Simulation summary

* Cu$_6$CaO$_8$ (space group Fm-3m), neutral vacant O site, pure-element reservoirs, 30-atom supercell: r²SCAN+D4 energy of formation 2.29 eV
* GaBP$_2$ (space group Cmmm): PET-MAD-S 1.6 (machine-learned potential) V/N 16.5 Å³/atom
* MgV4AlC2 (space group P-6m2), neutral Al-on-V antisite (site 1 of 2), 32-atom cell, from the pure elements: HSE06 (remark: doubtful: it includes the strain energy of another functional's geometry) energy of formation 1.56 eV
* Sn4GeSi3 (space group P1), neutral Sn vacancy (next to 2 Si and 2 Sn), 32-atom cell: r2SCAN DOS within ~0.4 eV of E$_F$ 0.173 states/eV per atom
* SnLa$_3$O$_3$ (space group P-1), As substituting for O (site 3 of 3), 1-in-12 replacement: BEEF-vdW (remark: doubtful: it includes the strain energy of another functional's geometry) energy of substitution 4.55 eV
* GaCu$_2$Hf$_2$(101) (space group P4/mbm), 13.2 Å thick film: MACE-MPA-0 (machine-learned potential) specific surface energy 1.72 J/m2
* Bi$_2$SrO$_4$ (space group C2/m), Br substituting for O (site 3 of 4), 1-in-16 replacement: rVV10 energy of substitution 2.15 eV
* ordered AlAs$_{0.2}$Sb$_{0.8}$ (space group I-4): MGGAC calculated largest eigenvalue gap in the neighborhood of the Fermi level 2.004 eV, calculated energy of the lowest unoccupied state relative to the highest occupied state 2.004 eV
* Hf$_6$ScN$_8$ (space group Fm-3m), neutral vacant N site (5-fold site), pure-element reservoirs, 60-atom supercell: OFR2 (remark: doubtful: it includes the strain energy of another functional's geometry) energy of formation 3.70 eV
* ordered Sr$_{0.25}$Ca$_{0.75}$Zn$_2$ (space group P3m1): LDA DOS within ~0.4 eV of E$_F$ 0.471 states/eV per atom
* FePtO$_2$, (11-20) film, ≈8-Å-thick layer with the outermost Fe substituted by Ni, indices in the ordered crystal's lattice basis: PBEsol mean nearest-neighbour distance 1.911 angstrom, thickness excluding van der Waals radii 6.974 angstrom, minimum distance d$_{min}$ from a substitution site to any atom in the rest of the slab 1.867 angstrom
* NiCoHf$_2$Si$_4$ (space group Pm): SevenNet-l3i5 (machine-learned potential) V/N 14.3 Å³/atom
* NiPt$_2$Co (space group I4/mmm): r2SCAN magnetic moment per atom 0.96 Bohr magnetons per atom
* D019 Mn$_3$Ge, Ir substituting for Ge, 1-in-6 replacement: r²SCAN+rVV10 DOS within ~0.4 eV of E$_F$ 0.705 states/eV per atom, spin polarisation of the electronic states near the Fermi level -33.54 %, M$_{tot}$ per cell 66.5 Bohr magnetons, highest spin moment of any atom 3.818 Bohr magnetons
* In$_6$AuSr$_2$ (space group P-3m1), Ag substituting for In, 1-in-36 replacement: r2SCAN (remark: doubtful: the k-mesh, or the interpolation on it, may be too coarse) length of lattice vector a 6.638 angstrom, cell length c 6.339 angstrom, average distance from the impurity site to the 10 nearest atoms 3.214 angstrom, change in average atomic volume -0.667 %
* FeTaGe (space group P-62m), Al substituting for Ge (next to 6 Fe and 3 Ta), 16.7% Al doping: HSE06 (remark: doubtful: the cells may be in different spin or electronic states, so their differences needn't come from the stated change) DOS within ~0.4 eV of E$_F$ 0.454 states/eV per atom, M$_{tot}$ per cell 15.82 Bohr magnetons
* Ga2Al4P3Sb3 (space group Pm), neutral Al-on-Sb antisite (next to 4 Al), 48-atom cell, from the pure elements: optB88-vdW (remark: doubtful: it includes the strain energy of another functional's geometry) energy of formation 1.60 eV
* GdTlSe2 (space group R-3m), (11-20) surface, 6.2 Å film: PBEsol magnetic moment per atom 1.75 Bohr magnetons per atom
* VZrHf$_5$N$_7$ (space group R3m): SevenNet-0 (machine-learned potential) (remark: not the ground state) G$_H$ 76.23 GPa, Young's modulus (Voigt–Reuss–Hill average) 208.8 GPa, elastic stiffness coefficient c$_{11}$ 358.9 GPa, elastic stiffness coefficient c$_{12}$ 216.6 GPa, elastic stiffness coefficient c$_{13}$ 224.7 GPa, elastic stiffness coefficient c$_{33}$ 349.8 GPa
* MoNi4 (space group I4/m): HSE06 DOS within ~0.2 eV of E$_F$ 0.622 states/eV per atom
* Ga$_9$Zr$_2$Y (space group P4/mmm), Ta substituting for Zr, 1-in-4 replacement: PBEsol DOS within ~0.4 eV of E$_F$ 0.390 states/eV per atom
* PtRh$_2$Y$_5$ (space group Fmmm), neutral vacant Pt site, pure-element reservoirs, 32-atom supercell: rev-vdW-DF2 (remark: doubtful: it includes the strain energy of another functional's geometry) energy of formation 3.63 eV
* YCuAl (space group P-62m), neutral Al vacancy, 27-atom cell: r2SCAN average outward displacement of the defect's nearest neighbors 0.026 angstrom, maximum atomic displacement in the host lattice 0.238 angstrom
* CdPb$_5$Se$_3$Te$_3$ (space group Pmm2), neutral Te antisite on the Pb site (site 1 of 5), 24 atoms/cell: PBEsol (remark: doubtful) M$_{tot}$ per cell 0.296 Bohr magnetons, highest spin moment of any atom 0.094 Bohr magnetons
* Pt$_2$IrLa$_3$(100) (space group C2/m), 13.7 Å thick film: PET-MAD-S 1.6 (machine-learned potential) specific surface energy 1.07 J/m2
* InAgTi(100) (space group C2/m), 14.3 Å thick film: PBEsol DOS within ~0.2 eV of E$_F$ 0.823 states/eV per atom, spin polarisation of the electronic states near the Fermi level 4.37 %, highest spin moment of any atom 0.688 Bohr magnetons
* Al$_2$CaSi$_2$ (space group P6$_3$/mmc), Pb substituting for Si, 1-in-12 replacement: HSE06 DOS within ~0.4 eV of E$_F$ 0.116 states/eV per atom
* SnZnPSb (space group Cc), Si substituting for P, 10% Si doping: r2SCAN length of lattice vector a 8.468 angstrom, b-axis lattice constant 8.474 angstrom, cell length c 7.290 angstrom, average distance from the impurity site to the 4 nearest atoms 2.481 angstrom, change in average atomic volume 0.128 %
* RuP$_3$ (space group P-1), Sn substituting for P (site 4 of 6), 1-in-36 replacement: r²SCAN+D3(BJ)-ATM energy of substitution 2.72 eV
* PdCa$_2$O$_4$ (space group Fd-3m): N12 (remark: doubtful: the cell is unstable against strain in DFT) elastic stiffness coefficient c$_{11}$ -402.1 GPa, elastic stiffness coefficient c$_{12}$ 370.1 GPa, elastic stiffness coefficient c$_{44}$ 28.82 GPa
* Cu$_2$YLaO$_4$(11-20) (space group P-3m1), 5.5 Å thick film: HISS+SOC calculated bandgap energy 3.57 eV
* Ni$_3$ZrGe$_2$Si$_2$ (space group Pm), neutral Si antisite on the Ge site (6-fold site), 32 atoms/cell: HSE06 DOS within ~0.4 eV of E$_F$ 0.290 states/eV per atom